{"formula": "amorphous Al3O3N network", "case": "reaction Al-O + NH3 → Al-NH2 + H-O of one molecule with one Al-O bond, at one 1.98 Å bond picked as typical, with the attacked Al bonded to 3 O and 2 N, and the leaving O to 3 Al at angles of 88° and 123° to the bond", "xc": "r2SCAN+rVV10", "remark": "barely checked against measurements; a learned potential made the glass; other bonds change too; probably about 0.2 eV too low, to judge by coupled cluster on molecules; the search is unsure in glasses with a metal", "reaction barrier measured from the free molecule and the empty glass [eV]": 2.94}
{"formula": "zinc blende AlP", "sg": "F-43m, No. 216", "case": "substitutional Ca impurity at the Al site", "xc": "HSE", "remark": "not checked against measurements", "(1+/0) thermodynamic transition level above the valence band edge [eV]": 0.21, "(1+/0) thermodynamic transition level below the conduction band edge [eV]": 2.08, "(0/1-) thermodynamic transition level above the valence band edge [eV]": 0.57, "(0/1-) thermodynamic transition level below the conduction band edge [eV]": 1.71}
{"formula": "Si0.5Ge0.5(100)-(2×1):Cl (one Cl per dimer atom)", "case": "etch step (*Ge)(*Si)GeCl2 + HCl(g) → (*Ge)GeCl3 + *SiH (HCl breaking the Ge-Si back bond; once the site has reacted with 1 Cl2), at the Ge that starts bonded to Cl at 2.18, Cl at 2.27, Si at 2.44 and Ge at 2.52 Å, whose 2.44 Å bond breaks, 1.22 nm² cell", "xc": "r2SCAN+rVV10", "remark": "includes the strain of a crowded layer; its k-points omit Γ, so the gap may be too wide; one random arrangement of the alloy", "slab valence band maximum (VBM) including surface states, relative to vacuum, before reaction [eV]": -6.28, "E_LUMO (slab, before reaction, vs. vacuum) [eV]": -4.85, "E_HOMO − E_vac of the slab (after the step, any gaseous product desorbed) [eV]": -6.39, "lowest unoccupied eigenvalue of the reacted slab, referenced to the vacuum level, with no gas-phase products present [eV]": -4.95}
{"formula": "diffusion of the Si vacancy along the coincidence interface of B20 CoSi(001) with bcc Ta(110)", "case": "matched at 6:15 surface cells, rotated by 1°, Ta strained by 2.7% and -3.2%", "xc": "RPBE", "remark": "the same calculation in r2SCAN missed its lab check; an idealized interface; not relaxed in its magnetic state; the interface was relaxed in a higher electronic state", "migration barrier Em, [100] direction [eV]": 1.76, "migration barrier Em, [010] direction [eV]": 1.82, "minimum migration barrier over directions, relative to the bulk value [eV]": 0.85, "migration barrier in the easiest direction minus the bulk's, plus the segregation energy [eV]": -0.39}
{"formula": "aqueous cleavage of the Si-O bond of SiH(SiH3)2-OH (a cluster model of silicon) by F⁻", "case": "3 further explicit waters, etchant at 1 mol/L, associative path", "xc": "r2SCAN-D4/SMD//B3LYP-D4", "remark": "this method missed its lab check; the change with temperature is unreliable; rough, as its top isn't a saddle", "log10 of the per-bond transition state theory rate in s⁻¹ at 80 °C in 1 M etchant": -1.0}
{"formula": "single-layer MoS2", "case": "one impact of a neutral 5 eV F atom, incident along the normal, aimed at a point 0.1 Å from the highest Mo atom, on a line that passes 1.77 Å from S at the top and 1.80 Å from S at the top, slab at 0 K, at the moment of the greatest force on the projectile", "xc": "RPBE on r2SCAN geometries", "remark": "not checked against measurements; one trajectory, not a mean", "potential energy relative to the slab at rest and the projectile at infinity [eV]": 3.03}
{"formula": "alpha-Al2O3", "sg": "R-3c", "case": "Mo on Al's site, charge +1, spin 1, about C1 symmetry", "xc": "r2SCAN on HSE06 geometries", "total aluminum spin population [electrons]": 0.04, "total molybdenum spin population [electrons]": 1.56, "total oxygen spin population [electrons]": 0.40}
{"formula": "interstitial gallium near the interface between amorphous HfO2 and the underlying amorphous In3GaZn2O8", "case": "3.5 Å into the amorphous HfO2 from interface 1, bonded to 5 O at charge +3, bonded to 1 Hf + 3 O at charge +1", "xc": "HSE", "remark": "one site in one model; one charge is only metastable; not converged with the cell's size; this method missed its lab check", "defect level (+3/+1) above EV of a-HfO2 [eV]": 3.29, "depth of the (+3/+1) defect level below the conduction band edge of amorphous HfO2 [eV]": 2.27, "defect level (+2/+1) above EV of a-In3GaZn2O8 [eV]": 2.27, "depth of the (+2/+1) defect level below the conduction band edge of amorphous In3GaZn2O8 [eV]": -0.01, "defect level (+2/+1) above EV of a-HfO2 [eV]": 2.72, "depth of the (+2/+1) defect level below the conduction band edge of amorphous HfO2 [eV]": 2.83}
{"formula": "RuCl4 adsorbed on Ru/Si-terminated CsCl-type RuSi(110) precovered with 7.2 CH3 per nm²", "case": "0.97 nm² cell", "xc": "rev-vdW-DF2", "remark": "the surface itself rearranges; the layer rearranges into a higher form than its reference, and a lower one may exist", "shortest Ru-Si distance (adsorbate Ru, surface Si) [angstrom]": 2.49, "nearest-neighbor distance from adsorbate Ru to surface Ru [angstrom]": 2.90, "shortest Cl-Ru distance (adsorbate Cl, surface Ru) [angstrom]": 2.44, "shortest Cl-Si distance (adsorbate Cl, surface Si) [angstrom]": 2.67, "length of the longest Ru-Cl bond within the adsorbed species [angstrom]": 2.46}
{"formula": "AlMeCl2 adsorbed on Si(111), with one H on each top Si atom", "case": "coverage 0.87 per nm², intact", "xc": "RPBE-D3//r2SCAN+rVV10", "remark": "not checked against measurements; counts from the monomer, though the vapour can be largely dimers", "electronic adsorption energy ΔE_ads, exothermic negative [eV]": -0.52}
{"formula": "amorphous oxide with a metal composition of In:Ga:Zn = 3:2:1", "case": "O atom (bonded to 2 In and 1 Ga at 1.85 to 2.20 Å), defect-free, quenched sample 7", "xc": "r²SCAN", "remark": "such values missed their lab check; a learned potential made the glass", "¹⁷O quadrupole coupling constant (C_Q) [MHz]": -3.79, "quadrupolar asymmetry parameter ηQ": 0.78}
{"formula": "amorphous SiO2 with 4.1 OH/nm²", "case": "band of the symmetric Si-O stretch of O bonded to Mo and Si (mixed with the Si-O stretch of O bonded to Mo and Si; Mo-O stretch of O bonded to Mo and Si; one mode per cell) at the reacting site after the step O-H* + (O)2MoCl3* → (O)3MoCl2* + HCl (earlier: MoCl5 binds at O-H and loses Cl as HCl, then the grafted group loses Cl as HCl to another O-H), 1.5 nm² cell", "xc": "rev-vdW-DF2", "remark": "one small patch, and a learned potential made the glass; the product may have lower forms", "d_avg of the bonds involved in the stretching mode [angstrom]": 1.648}
{"formula": "a-InGaO (In:Ga = 1:5)", "case": "O atom (bonded to 1 In and 2 Ga; 2.51 Å from the defect) at an O vacancy (charge +2; the missing O was bonded to 1 In and 2 Ga; nearest metals Ga at 2.4 Å, Ga at 2.6 Å, In at 2.6 Å, In at 3.0 Å and Ga at 3.1 Å)", "xc": "LAK on r2SCAN geometries", "remark": "such values missed their lab check; a learned potential made the glass; includes a lasting rearrangement of the glass", "¹⁷O quadrupole coupling constant (C_Q) [MHz]": 5.09}
{"formula": "amorphous SrTiO3 network", "case": "reaction Ti-O + NH3 → Ti-NH2 + H-O of one molecule with one Ti-O bond, at one 1.78 Å bond picked as typical, with the attacked Ti bonded to 4 O, and the leaving O to 1 Ti and 3 Sr at angles of 99°, 108° and 133° to the bond, in the product", "xc": "r2SCAN+rVV10", "remark": "a learned potential made the glass; other bonds change too; the attacked bond doesn't fully break", "net atomic charge on the attacked Ti (Bader) [e]": 2.17, "Bader charge q(O) of the leaving atom [e]": -1.37, "Bader charge on the N atom of the molecule [e]": -1.46, "Bader charge of the transferred hydrogen [e]": 0.61}
{"formula": "non-crystalline silicon oxycarbide containing 9 atom % C but no H (simulation cell Si42C10O64)", "case": "reaction Si-C + CH3OH → Si-OCH3 + H-C of one molecule with one Si-C bond, at one 1.92 Å bond picked as typical, with the attacked Si bonded to 2 O and 2 C, and the leaving C to 4 Si at angles of 100°, 110° and 113° to the bond", "xc": "PBE0-D3(BJ) on r2SCAN+rVV10 geometries", "remark": "barely checked against measurements; the glass is a bond-switching model; probably about 0.2 eV too low, to judge by coupled cluster on molecules", "reaction barrier measured from the free molecule and the empty glass [eV]": 3.28, "reaction barrier measured from the molecule's most stable state beside the bond [eV]": 3.85}
{"formula": "a bilayer of MoSiGeN4 (N-Ge-N-Mo-N-Si-N from the bottom) on MoSi2N4 in AbBcBbA CaAbAaC stacking", "case": "sites lettered from the bottom, anions in capitals, strained to a common lattice", "xc": "optB86b-vdW", "remark": "not checked against measurements", "valence band maximum with respect to the top-surface vacuum level [eV]": -4.975, "conduction band minimum relative to the top vacuum level [eV]": -3.899}